sulvanite-type copper niobium selenide / DFT-r2SCAN / average frequency weighted by the Cu partial VDOS 132 cm-1 / average frequency weighted by the Nb partial VDOS 231 cm-1 / average frequency weighted by the Se partial VDOS 161 cm-1
Ba<sub>2</sub>SiS<sub>4</sub> (barium orthothiosilicate) (P2<sub>1</sub>/m) / r²SCAN+rVV10 / average frequency weighted by the Ba partial VDOS 84 cm-1 / average frequency weighted by the Si partial VDOS 399 cm-1 / average frequency weighted by the S partial VDOS 227 cm-1
Cs3Ba2USe6 (C2/m) / r²SCAN+rVV10 / average frequency weighted by the Cs partial VDOS 56 cm-1 / average frequency weighted by the Ba partial VDOS 88 cm-1 / average frequency weighted by the U partial VDOS 111 cm-1 / average frequency weighted by the Se partial VDOS 117 cm-1
ScMnGe (P-62m) / DFT-r2SCAN / average frequency weighted by the Sc partial VDOS 198 cm-1 / average frequency weighted by the Mn partial VDOS 178 cm-1 / average frequency weighted by the Ge partial VDOS 170 cm-1
TaON (C2/m) / DFT-r2SCAN / average frequency weighted by the Ta partial VDOS 177 cm-1 / average frequency weighted by the O partial VDOS 419 cm-1 / average frequency weighted by the N partial VDOS 555 cm-1
Sr<sub>3</sub>Te<sub>2</sub>Se (Immm) / r²SCAN+rVV10 / average frequency weighted by the Sr partial VDOS 109 cm-1 / average frequency weighted by the Te partial VDOS 94 cm-1 / average frequency weighted by the Se partial VDOS 110 cm-1
CuAuS<sub>4</sub> (P2/c) / DFT-r2SCAN / phonon band center 216 cm-1 / Debye temperature θ<sub>D</sub> from the average phonon frequency 414 K / largest phonon band gap 87 cm-1 / zero-point vibrational energy 40.1 meV per atom / constant-volume specific heat capacity at 298 K 0.345 J/g·K
K<sub>2</sub>Co(H<sub>2</sub>P<sub>2</sub>O<sub>7</sub>)<sub>2</sub>·2H<sub>2</sub>O (P-1) / r²SCAN+U / average frequency weighted by the K partial VDOS 104 cm-1 / average frequency weighted by the Co partial VDOS 202 cm-1 / average frequency weighted by the H partial VDOS 1631 cm-1 / average frequency weighted by the P partial VDOS 633 cm-1 / average frequency weighted by the O partial VDOS 497 cm-1